Computed values

Q: What does DFT-HSE06 give for the Sb(Si) defect (6-fold site) in TaMoSi (P6̄2m) (substitution level 1/9)?
A: The mean density of states in a window of roughly ±0.4 eV centred on E_F is 0.229 states/eV per atom.

Task: estimate the DFT-PBEsol result for Ti₂RuNi₂Al₅ (P4/mmm).
Answer: mean density of states in a window of roughly ±0.4 eV centred on E_F 0.625 states/eV per atom

Task: estimate the DFT-HSE06 result for a neutral Bi vacancy (site 1 of 2) in Ni2InBi (P-6m2) (36-atom cell).
Answer: mean density of states in a window of roughly ±0.4 eV centred on E_F 0.452 states/eV per atom

Q: What does BEEF-vdW give for Ti₅Ge₃ (P3̄1m)?
A: The mean density of states in a window of roughly ±0.4 eV centred on E_F is 0.799 states/eV per atom.